Compound	Case	Theory	Remark	Result
intermediate in the gas-phase exchange of ligands between RhCl(PF3)2 and AlH3 to give RhH(PF3)2 and AlH2Cl	singlet, with both the old and the new bonds	ωB97X-D3(BJ)	-	S − S(separated reactants) at 298 K and 1 bar -152.7 J/(mol K); length of the additional Rh-Al bond between the two reactants 2.72 Å; order of the additional rhodium-aluminum bond between the two reacting species from Mayer analysis 0.29; net charge of the first reactant fragment from Hirshfeld population analysis 0.08 e
monoclinic ZrO2	pair made of an interstitial hydrogen atom and silicon incorporated on the zirconium sublattice, charge +1, C1 symmetry, local vibrational mode: the 3rd highest of 6, mainly a stretch of O-Si	RPBE at r2SCAN's lattice	its lab check passed, but had no case like this	ν_harm 916 cm⁻¹
W(110) (clean surface)	WCl5 adsorbed on a full inhibitor layer of aniline (bound by aniline → C6H6N* + ½ H2; 2.0 per nm²), 1.48 nm² cell, gas at 10 Pa	transition-state theory on rev-vdW-DF2//r2SCAN+rVV10	not checked against measurements; the inhibitors move aside, over an unknown barrier; with estimated vibrations	common logarithm of the fraction of sites occupied by the intact molecule at equilibrium at 400 °C, disregarding reactions 0.0
non-crystalline In–Ga–Zn oxide with [In]:[Ga]:[Zn] = 5:1:3	O atom (bonded to 2 In and 1 Ga; 1.73 Å from the defect) at an O vacancy holding two H (charge +2; as one H on metal and a hydroxyl; the missing O was bonded to 2 In and 1 Zn; nearest metals In at 2.0 Å, In at 2.1 Å, Zn at 2.3 Å, In at 3.2 Å and Zn at 3.3 Å)	LAK on r2SCAN geometries	such values missed their lab check; a learned potential made the glass	NQCC C_Q for ¹⁷O 3.00 MHz
N on O's site in amorphous In-Ga-Zn oxide (In:Ga:Zn = 1:2:1)	at an O site originally bonded to Ga at 1.86 Å, In at 2.06 Å, In at 2.16 Å	HSE06 (relaxed in HSE06)	a learned potential made the glass; not checked against measurements, and a related check on crystals missed; the RPA puts such levels lower in energy; one site in one model; may include the glass's own relaxation	(+/-) transition level below the conduction band 0.95 eV
OCH3-functionalized α-cristobalite SiO2(101) (4.9 groups nm⁻²)	reaction aniline → C6H6N(CH3)* + H* (in which the surface's O-C bond parts, with what it took from the surface in brackets), 1.63 nm² cell	r2SCAN+rVV10	this method missed its lab check on barriers	activation barrier from the adsorbed state 2.78 eV; ΔETS (vs. separated reactants) 2.15 eV
clean amorphous HfO2 surface	ligand transfer O* + Hhfac → O-H* + hfac*, which hands hfac to a top Hf atom (originally bonded to 5 O), 1.19 nm² cell	r2SCAN+rVV10	one patch of a glass that a learned potential made	d(O–Hf) of the new bond in the product 2.27 Å; d(H–O) of the new bond in the product 0.96 Å
Si-C cleavage by OH⁻(aq) in Si(CH2SiH3)(OH)2-CH2SiH3 (cluster model for SiC or SiCO)	3 further explicit waters, etchant at 1 mol/L, associative path	ωB97M-V/C-PCM//B3LYP-D4	this method missed its lab check	Gibbs free energy of association of the separated reactants into the reactant complex at 25 °C -7.8 kJ mol⁻¹; ΔG of TS1 for Si-O bond formation at 25 °C with respect to the separate reactants 52.1 kJ mol⁻¹; Gibbs free energy change for forming the intermediate adduct from the separated reactants at 25 °C 38.3 kJ mol⁻¹; ΔG of TS2 vs. separated reactants (Si–C cleavage + H transfer, 25 °C) 91.5 kJ mol⁻¹; ΔG(separated reactants → product complex) at 25 °C -88.2 kJ mol⁻¹
bare monoclinic WO3(001)	ligand transfer O* + SOCl2 → O-SOCl* + Cl*, which hands Cl to a top W atom (originally bonded to 5 O), 1.08 nm² cell	transition-state theory on r2SCAN+rVV10	not checked against measurements	base-10 logarithm of the forward rate per unoccupied site in s⁻¹, from the gas at 1 Torr, 150 °C 0.4; base-10 logarithm of the forward rate per unoccupied site in s⁻¹, from the gas at 1 Torr, 250 °C 0.3; base-10 logarithm of the forward rate per unoccupied site in s⁻¹, from the gas at 1 Torr, 350 °C 0.3; log10 of the rate constant (s⁻¹) from the adsorbed state at 150 °C 2.9; log10 of the rate constant (s⁻¹) from the adsorbed state at 250 °C 4.7; log10 of the rate constant (s⁻¹) from the adsorbed state at 350 °C 6.0
reaction SbI2(g) + e⁻ → SbI⁺(g) + I⁻(g) + e⁻	-	r2SCAN-D4//ωB97X-D3(BJ)	not checked against measurements	0 K thermochemical limit for the reaction 7.13 eV
[SnF3(OH)2(H2O)]− in water	octahedral, singlet	ωB97M-V/SMD//B3LYP-D4 with 12 explicit outer waters	-	combined IAO charge of all outer-sphere H2O molecules -0.19 e
gas-phase reaction CH3C(CH3)NCCH → CH3CNCCH + CH3	-	a collision-limit estimate on r2SCAN-D4//PBE0-D3(BJ) with Lindemann falloff	not checked against measurements	log10 of the upper limit to the rate constant in s⁻¹ at 300 °C in 100 Pa of N2 -13.9
Al(CH2CHCH2)I2* → Al(CH2CHCH2)I* + I* on Al/Ni-terminated NiAl(110)	-	RPBE//rev-vdW-DF2	a bond is so stretched that an adsorbate may be little more than its pieces	Ea from the adsorbed reactant 0.13 eV
the reaction CH3CCHCCH2* → CH2CCHCCH2* + H* on Al-terminated RuAl(100)	-	RPBE//rev-vdW-DF2	-	Ea from the adsorbed reactant 1.59 eV
HCl adsorbed on Si-terminated tetragonal MoSi2(112) precovered with 3.2 CH per nm²	1.24 nm² cell	rev-vdW-DF2	-	Bader charge on the adsorbate (net) -0.08 e; adsorption-induced work function change 0.28 eV; highest harmonic wavenumber of the adsorbate 2491 cm⁻¹
solid Cu(C7H10F6NO2)2 (C7H10F6NO2 has SMILES COCCNCC([O-])(C(F)(F)F)C(F)(F)F)	molecular crystal, space group P-1, 3 formula units per primitive cell	rev-vdW-DF2	-	D_calc 1.865 g/cm^3; frequency of the lowest optical mode at the Γ point 23 cm⁻¹
reaction Mo(acac)2* + O* → Mo(acac)* + CH3C(O)2CHC(CH3)O* on Mo(110)	acac: acetylacetonate	harmonic transition-state theory on rev-vdW-DF2	this method missed its lab check on barriers; the saddle has no imaginary mode on a rigid slab; the saddle is only one stage's, and another may be higher; DFT didn't follow the whole path	log10 of the forward rate coefficient in s⁻¹ per surface site at 200 °C, for unit coverages of the reactants -20.4; log10 of the forward rate coefficient in s⁻¹ per surface site at 300 °C, for unit coverages of the reactants -14.8; log10 of the forward rate coefficient in s⁻¹ per surface site at 400 °C, for unit coverages of the reactants -10.9; log10 of the backward rate constant in site⁻¹ s⁻¹ at 300 °C and unit coverages 0.6
amorphous Al2O3 surface with an OH density of 7.2 nm⁻²	MoO2Cl2 adsorbed on a full inhibitor layer of methanethiol (bound by MeSH + OH* → CH3S* + H2O; 4.5 per nm²), less one molecule per cell,, 1.11 nm² cell	transition-state theory on HSE06-D3(BJ)//r2SCAN+rVV10	not checked against measurements; one patch of a glass that a learned potential made; the slab has a lower form; with estimated vibrations	molecular desorption activation energy from the local Arrhenius slope at 400 °C 1.63 eV; base-10 logarithm of the rate constant for desorption of the intact molecule in s⁻¹ at 250 °C 3.4; base-10 logarithm of the rate constant for desorption of the intact molecule in s⁻¹ at 400 °C 6.9; base-10 logarithm of the rate constant for desorption of the intact molecule in s⁻¹ at 550 °C 9.1
gaseous SCl2	name: sulfur dichloride	ωB97M-V//ωB97X-D3(BJ)	not checked against measurements	vertical IP 9.56 eV; vertical electron affinity 0.21 eV; anion vertical electron detachment energy (VEDE) 3.79 eV
defect complex of an oxygen vacancy and an added hydrogen atom near the a-SiO2/a-InGaZnO4 heterointerface (model 2)	1.3 Å into the amorphous InGaZnO4 from interface 2	HSE06	one site in one model; a lower structure may be missing; the passivant doesn't stay bonded at the defect; binding against interstitial H probably comes from the glass's unlike sites, not an attraction; its depth differs with its charge; not checked against measurements	energy to release H to an interstitial site 5.0 Å into amorphous InGaZnO4, Fermi level at mid-gap of amorphous InGaZnO4 0.86 eV
Co at the Σ7 (111) twist grain boundary in fcc Cu	substituting for Cu, 2.58 solute atoms per nm²	PBEsol	the solute's site lies off the boundary plane; the solute changed the boundary's structure	Co solute magnetic moment 1.29 μB
reaction IrCp(CO)* → Ir(CO)* + (Cp)* on Ir(111)	-	RPBE//rev-vdW-DF2	-	Ea from the adsorbed reactant 1.03 eV
Zr-doped 180° (110) domain wall (Zr on the Hf site) in the polar orthorhombic Pca2_1 phase of Hf0.5Zr0.5O2	with the tetragonal pattern reversed and the polar layers in register, cations ordered in planes that alternate along c, charge 0, defect at (0, 0, 0) of the non-polar parent's cell, one defect per 74 Å² of wall	PBEsol on r2SCAN+rVV10 geometries	not checked against measurements	trapping energy of the defect at the domain wall, positive if attractive 0.000 eV; absolute domain-to-domain energy difference of the defect 0.000 eV
phosphorus-doped oxide (PSG) with 1 P per 8 Si (Si32P4O74 cell)	one triplet O2 molecule, at one cell's bottleneck, in a ring of 6 Si, 1 P and 7 O atoms, centred 1.99 Å from the nearest atom of the undisturbed glass, closest contact O to O 2.48 Å	r2SCAN on r2SCAN+rVV10 geometries	not checked against measurements; the glass is a bond-switching model; the search can miss sites where the gas takes an electron or reacts	permeation activation energy EP (maximum along the most favorable pathway through the glass, measured from the free gas) 1.03 eV; overall diffusion barrier along the optimal minimum-energy path (MEP) through the glass, referenced to the lowest-energy site 1.13 eV